Calculated properties

Compound, Symmetry, System, Theory, Remark, Energy relative to the R-3m structure [meV/atom]
ZnSe (zinc selenide), P6₃/mmc, -, r²SCAN, doubtful: it includes the strain energy of another functional's geometry, 194.4
Pt3Ag5, P4/mmm, -, vdW-DF-cx, doubtful: it includes the strain energy of another functional's geometry, 24.94
MgIn2Se4, I-4, -, mBEEF, doubtful: it includes the strain energy of another functional's geometry, -10.35
InSr, Pm3̄m, -, DFT-LDA, doubtful: it includes the strain energy of another functional's geometry, -104.7
Co₃Ta, I4/mmm, -, WC, doubtful: it includes the strain energy of another functional's geometry, 56.86
PdSe (palladium(II) selenide), P6₃/mmc, -, RPA@r2SCAN, -, -65.24
F₆MoPb, Fm3̄m, -, OFR2, doubtful: it includes the strain energy of another functional's geometry, 22.19
hcp Hf, P63/mmc, -, WC, doubtful: it includes the strain energy of another functional's geometry, -35.15
NiTe₂ (nickel ditelluride), Cmcm, -, r²SCAN, doubtful: it includes the strain energy of another functional's geometry, 33.65
AuBa₂N, R3m, -, PBEsol+D3(BJ), doubtful: it includes the strain energy of another functional's geometry, -1.31
Cl₆CsV, F4̄3m, -, rev-vdW-DF2, doubtful: it includes the strain energy of another functional's geometry, 10.47
CuAu-ordered GaInSb₂, P4̄m2, -, LAK, -, -371.3
CdCl₂Mg, P6₃/mmc, -, r2SCAN+rVV10, -, 0.03
SeS2, P-3m1, -, r2SCAN+D3(BJ), -, -2.97
AgBiTe₂ (silver bismuth telluride), P4/mmm, -, HSE, doubtful: it includes the strain energy of another functional's geometry, 108.2
CaSe₂Y, P6₃/mmc, -, WC, doubtful: it includes the strain energy of another functional's geometry, 48.04
NaBiS₂ (sodium bismuth sulfide), I4₁/amd, -, r2SCAN+rVV10, -, 21.97
BSe (boron monoselenide), F4̄3m, -, RPA@r2SCAN, -, 1200
ZrTe₂ (zirconium ditelluride), Pa3̄, -, r2SCAN+D3(BJ), -, 279.9
Ag₃Au₂, P2/m, -, r²SCAN, -, -10.21
F₈InNa₅, I4̄, -, PBEsol+D3(BJ), -, -28.49
Ag₃Sr, P6₃/mmc, -, HSE, -, -17.97
VO (vanadium monoxide), R3̄m, initial symmetry C2/m, DFT-LDA, doubtful: it includes the strain energy of another functional's geometry, 1.22
Na₂O (sodium oxide), P3̄m1, -, DFT-LDA, doubtful: it includes the strain energy of another functional's geometry, 72.43
1T-titanium diselenide, -, -, TM, doubtful: it includes the strain energy of another functional's geometry, -5.25
Hf4Mo, C2/m, -, mBEEF, doubtful: it includes the strain energy of another functional's geometry, 21.88
CoCl₂ (cobalt chloride), Fm3̄m, -, RPA@r2SCAN, not the ground state, 368.5
Ge₂Mg, P6/mmm, -, PET-MAD-S 1.6 (machine-learned potential), -, 265.0
BS (boron monosulfide), P6₃/mmc, -, r²SCAN, doubtful: it includes the strain energy of another functional's geometry, 1437
Lu₂STe, R3m, -, LAK, doubtful: it includes the strain energy of another functional's geometry, -40.95
HfSTe, P2₁/m, -, rMS-RPBEl, doubtful: it includes the strain energy of another functional's geometry, -11.18